{"compound": "Mo6W4TiZr", "space_group": "C2/m", "method": "r2SCAN", "ΔE_f [eV atom⁻¹]": 0.0}
{"compound": "In3Nb2HfTi6", "space_group": "Cmmm", "system": "+1.2% isotropic strain within the (001) plane", "method": "PET-OMat-S (machine-learned potential)", "average volume per atom [A^3/atom]": 19}